{"compound": "GaAlAsSb", "space_group": "R3m", "method": "WC", "computed electronic band gap [eV]": 0.35}
{"compound": "Hf3ZrO8", "space_group": "P-4m2", "method": "r²SCAN", "computed electronic band gap [eV]": 4.94}
{"compound": "YCI", "system": "sheet, +2.25% uniaxial strain along a shortest lattice vector", "method": "r²SCAN", "computed electronic band gap [eV]": 0.00}
{"compound": "beta-Si3N4", "space_group": "P63/m", "system": "+0.75% biaxial strain in the (0001) plane", "method": "HSE06@PBE", "computed electronic band gap [eV]": 5.84, "measured": "unstrained Si3N4 (amorphous): band gap 5.0 eV (298 K)"}
{"compound": "Ga4C", "space_group": "P-43m", "method": "PBEsol+D3(BJ)", "computed electronic band gap [eV]": 0.00}
{"compound": "protactinium oxytribromide", "space_group": "C2/m", "system": "[100]–[010] shear strain: +2.4%", "method": "HSE", "computed electronic band gap [eV]": 3.15}
{"compound": "cubic gallium nitride", "method": "HSE", "computed electronic band gap [eV]": 2.83, "measured": "band gap 3.3 eV (zincblende, 0 K, direct)"}
{"compound": "tin disulfide", "system": "2D sheet", "method": "HSE", "computed electronic band gap [eV]": 2.43}